Calculated properties

RPBE-D3(0) on r2SCAN+rVV10 geometries gives one chlorine atom on defect-free free-standing hexagonal bilayer SiO$_{2}$ (remark: r2SCAN+rVV10 missed the one such barrier measured; partly strain, at r2SCAN+rVV10's lattice constant) a transition-state energy for permeation relative to the free atom of 0.73 eV and an energy relative to ½ Cl2 (at the transition state for passing through) of 2.03 eV.
rev-vdW-DF2 on r2SCAN+rVV10 geometries gives one Pt atom on free-standing monolayer 1T-PtSe2 with one Pt vacancy (remark: the same calculation in r2SCAN+rVV10 missed its lab check) a transition-state energy for penetration relative to the free atom of -3.33 eV and an energy relative to an adatom on the pristine sheet at the transition state for passing through of 0.18 eV.
RPBE on r2SCAN+rVV10 geometries predicts that one W atom on a substrate-free 1T-PtS$_{2}$ single layer with an isolated S vacancy in the upper atomic plane of S (remark: the same calculation in r2SCAN+rVV10 missed its lab check) has a transition-state energy for penetration relative to the free atom of -1.71 eV.
RPBE on r2SCAN+rVV10 geometries gives one Ta atom on a perfect, vacancy-free 1H-WSe$_{2}$ ML sheet (freestanding) (remark: the same calculation in r2SCAN+rVV10 missed its lab check; the highest hop lies on one face, not in the crossing) a transition-state energy for penetration relative to the free atom of -0.83 eV.
HSE06+rVV10 on r2SCAN+rVV10 geometries gives one titanium atom on an unsupported 1H-phase MoS$_{2}$ monolayer with one sulfur vacancy on the upper side (remark: the same calculation in r2SCAN+rVV10 missed its lab check; the top is a crossing of two electronic states) a transition-state energy for penetration relative to the free atom of -0.46 eV and an energy relative to an adatom on the pristine sheet at the transition state for passing through of 1.77 eV.
rev-vdW-DF2 on r2SCAN+rVV10 geometries predicts that one tin atom on an unsupported 1H-MoS$_{2}$ monolayer with a pair of sulfur vacancies stacked directly above one another in the two faces (remark: the same calculation in r2SCAN+rVV10 missed its lab check; the top is a crossing of two electronic states) has a transition-state energy for penetration relative to the free atom of 0.82 eV and an energy relative to an adatom on the pristine sheet at the transition state for passing through of 2.02 eV.
r2SCAN+rVV10 gives one Hf atom on free-standing monolayer h-BN with a 21.8° tilt boundary of pentagons and heptagons, with B-B bonds (remark: this method missed its lab check; an electronic state is unsure) a transition-state energy for penetration relative to the free atom of 0.84 eV, a transition-state energy for passing through the sheet, relative to bulk Hf of 7.53 eV and an energy relative to an adatom on the pristine sheet at the transition state for passing through of 1.71 eV.
r2SCAN+rVV10 gives Co adatom on freestanding 1T-PtSe$_{2}$ (monolayer) with an isolated Pt vacancy (remark: this method missed its lab check; may not be converged) a transition-state energy for penetration relative to the free atom of -2.29 eV, a transition-state energy for passing through the sheet, relative to bulk Co of 2.60 eV and an energy relative to an adatom on the pristine sheet at the transition state for passing through of 0.02 eV.